Computed values

crystal & space group & system & method & remark & result \\
\hline
monoclinic HfTeSe₄ & #12 & free-standing 2D crystal, 2-layer & TASK & - & ionization potential 5.63 eV \\
monoclinic TiZrNiSi₃ & #6 & - & HLE17 & - & theoretical bandgap 0.00 eV \\
tetragonal Ti₅Cu₂Ni & #139 & - & r2SCAN+rVV10 & doubtful: the cell and its end members may not have kept one structure & alloy formation enthalpy from the Im3̄m parent compounds Ti₅Ni₃ and Ti₅Cu₃ 4.598 meV per atom \\
orthorhombic beryllium silicon nitride & - & Ga at the Be position, 1-in-8 replacement & PBEsol & - & total spin moment per cell 1 Bohr magnetons; maximum site-projected spin moment 0.069 Bohr magnetons \\
rhombohedral Ag₄Sn₂Se₅ & #166 & - & PET-MAD-S 1.6 (machine-learned potential) & - & elastic modulus C11 62.04 GPa; elastic modulus C12 42.79 GPa; elastic modulus C13 41.85 GPa; elastic modulus C33 80.65 GPa; elastic modulus C44 -1.70 GPa \\
monoclinic Pt₃Pd₄Au & #12 & neutral missing Pt atom (next to 8 Pd and 4 Pt), 32-atom host supercell, chemical potentials taken from the elemental phases & PBEsol & - & defect formation energy 1.51 eV \\
tetragonal Ca₂HfPt₄Ga₃ & #115 & - & HISS & - & DOS near E_F (about ±0.4 eV) 0.389 states/eV per atom \\
4H-SnS2 & P63mc & Te substituting for Sn, 1 in 18 & BEEF-vdW & - & substitution energy 1.51 eV \\
K3AlO3 & C2/m & - & HSE06 & - & length of lattice vector a 6.961 Å; b-axis length 11.07 Å; unit-cell parameter c 6.484 Å \\
rhombohedral Ca₄IrO₆ & #167 & Cd at the Ir position, 1-in-4 replacement & PBEsol+SOC & - & total spin moment per cell 0.950 Bohr magnetons; maximum site-projected spin moment 0.221 Bohr magnetons; maximum magnitude of the site-projected orbital moment 0.179 Bohr magnetons \\
SrIr2Si2 & I4/mmm & neutral Ir-on-Si antisite, 45-atom cell & LDA & - & DOS near E_F (about ±0.4 eV) 0.367 states/eV per atom \\
triclinic Mg₄Al₂Ta₂SeN₇ & #1 & well-separated dopants & HSE06 & doubtful: it includes the strain energy of another functional's geometry & pair interaction energy (negative = attractive) -0.755 eV \\